thortveitite-type yttrium pyrosilicate, neutral Y interstitial, supercell size: 33 atoms; revPBE; computed largest energy gap near the Fermi level 3.848 eV; computed electronic gap between occupied and empty levels 0.038 eV
WMo2, slab model of the (010) surface, thickness ≈ 9 Å, indexed as {110} in the underlying cubic cell, Re substituted for the outermost Mo; DFT (LDA); WF 5.16 eV